{"compound": "C22H4F8O2", "space_group": "P-1, triclinic", "system": "at 6 GPa", "method": "PET-MAD-S 1.6+D3(BJ) (machine-learned potential)", "lowest Γ-point phonon frequency excluding acoustic modes (imaginary reported as negative) [1/cm]": 64.70}
{"compound": "AlMo2W", "space_group": "P4/mmm, tetragonal", "method": "PBEsol", "lowest Γ-point phonon frequency excluding acoustic modes (imaginary reported as negative) [1/cm]": 138.1}
{"compound": "Ga2In2NSb3", "space_group": "P3m1, trigonal", "method": "PBEsol", "lowest Γ-point phonon frequency excluding acoustic modes (imaginary reported as negative) [1/cm]": -130.1}
{"compound": "CoMnSnZr", "space_group": "F-43m, cubic", "method": "HISS", "lowest Γ-point phonon frequency excluding acoustic modes (imaginary reported as negative) [1/cm]": 205.9}
{"compound": "Fr2NaLiTe2", "space_group": "P-4m2", "method": "PBEsol", "lowest Γ-point phonon frequency excluding acoustic modes (imaginary reported as negative) [1/cm]": 34.95, "ε_∞ (isotropic average)": 4.958, "n_∞ (orientational average)": 2.227}
{"compound": "C14H22Cl2Cu2N4O2", "space_group": "P-1, triclinic", "system": "at 4 GPa", "method": "r2SCAN+D3(BJ)", "lowest Γ-point phonon frequency excluding acoustic modes (imaginary reported as negative) [1/cm]": 40.45}
{"compound": "TlYZn2", "space_group": "Cmcm, orthorhombic", "method": "PET-OMAD-S (machine-learned potential)", "lowest Γ-point phonon frequency excluding acoustic modes (imaginary reported as negative) [1/cm]": 62.35}
{"compound": "AsNb6Sn2", "space_group": "P-62m, hexagonal", "method": "PBEsol", "lowest Γ-point phonon frequency excluding acoustic modes (imaginary reported as negative) [1/cm]": 71.87}
{"compound": "Fe6Ni2PdPt", "space_group": "P4mm, tetragonal", "method": "PBEsol", "lowest Γ-point phonon frequency excluding acoustic modes (imaginary reported as negative) [1/cm]": 54.66}
{"compound": "AlV5", "space_group": "C2/m, monoclinic", "method": "PET-OMat-S (machine-learned potential)", "lowest Γ-point phonon frequency excluding acoustic modes (imaginary reported as negative) [1/cm]": 140.8}
{"compound": "CoGeTi", "space_group": "P6_3mc, hexagonal", "method": "r2SCAN", "lowest Γ-point phonon frequency excluding acoustic modes (imaginary reported as negative) [1/cm]": 134.4}
{"compound": "Mo2Zr2S5Te3", "space_group": "P3m1", "method": "rVV10", "lowest Γ-point phonon frequency excluding acoustic modes (imaginary reported as negative) [1/cm]": 12.77}